r²SCAN+rVV10 run on fluorinated α-Al2O3(0001), with 15.3 F per nm², ligand transfer F* + SiH2Cl2 → Cl* + SiH2FCl, which hands Cl to a top Al atom (originally bonded to 3 O and 3 F), 1.37 nm² cell (remark: a surface atom is also pulled from its site; the product has a lower form) finished: r(Cl–Al) for the newly formed bond, product = 2.05 Å
r²SCAN+rVV10 run on amorphous AlOF, ligand transfer F* + SiCl3(CH3) → Cl* + SiFCl2(CH3), which hands Cl to a top Al atom (originally bonded to 4 F and 2 O), 1.39 nm² cell (remark: one site of one small amorphous model; the starting site has a lower form) finished: r(Cl–Al) for the newly formed bond, product = 2.60 Å